Q: What does rev-vdW-DF2//r2SCAN+rVV10 give for an inhibitor layer of acetylacetone (enol) (bound by Hacac → C5H7O2* + ½ H2) on bare (0001) face of ruthenium (slab cell with a surface area of 1.57 nm²) (remark: r2SCAN+rVV10 missed its lab check on layers' densities and losses)?
A: The reaction energy per added molecule (from 0 to 0.6 per nm²) is -1.91 eV, the reaction energy per added molecule (from 0.6 to 1.3 per nm²) is -1.87 eV, the reaction energy per added molecule (from 1.3 to 1.9 per nm²) is -1.69 eV, the reaction energy per added molecule (from 1.9 to 2.5 per nm²) is -0.70 eV and the reaction energy per added molecule (from 2.5 to 3.2 per nm²) is -0.04 eV.

Q: What does BEEF-vdW on rev-vdW-DF2 geometries give for an ordered monolayer of the silanetriol C12H25F3O3Si (O-H* + R-Si(OH)3 → O-Si(OH)2R* + H2O, R = 12,12,12-trifluorododecyl) on (0001) face of α-quartz (SiO2) carrying 9.7 geminal silanol groups per square nanometre (remark: not checked against measurements; the silanes aren't cross-linked; a small difference, which magnifies errors; at one density or more, includes a rearrangement of the surface)?
A: The reaction energy per added molecule (on going from 3.25 to 4.87 per nm², negative if favourable) is -0.1 eV.